{"compound": "ilmenite-type CdSnO3", "method": "DFT (PBEsol)", "density [g/cm³]": 7.173, "lattice constant a [Å]": 5.475, "lattice constant c [Å]": 14.94, "mean distance from the Cd site to its 6 nearest neighbours [Å]": 2.335, "experiment": "a = 5.454, c = 14.968 Å (ilmenite); CdSnO3 (perovskite type, Pnma): density 7.615 g/cm³ (X-ray cell volume)"}